First-principles data

Mg4IrPt3 [P4/mmm, tetragonal] by r2SCAN (remark: metallic, and in good metals electrons carry most of the heat) -> Pugh's ratio B/G 2.40, longitudinal wave velocity 4.29 km/s, v_t 2.22 km/s, average acoustic velocity 2.49 km/s, Debye temperature 299 K, κ_ph,min 0.79 W/(m K)
clinopyroxene cobalt metagermanate by HSE06 -> calculated band-gap energy 2.93 eV
Sr3Pt3Ga8 [Immm, orthorhombic] by r2SCAN -> real dielectric function ε_1(633 nm) -1.2, imaginary part of the dielectric function at 633 nm 24
Ag5Sc2F12 [C2/m] by r2SCAN -> electron density-of-states effective mass 17 m_0, CB effective density of states at 300 K 1.8e+21 per cm³, separation between the lowest conduction band and the next one of the same spin 1.86 eV, hole effective mass 7.5 m_0, effective hole mass for density of states calculations 12 m_0, N_V (300 K) 9.9e+20 per cm³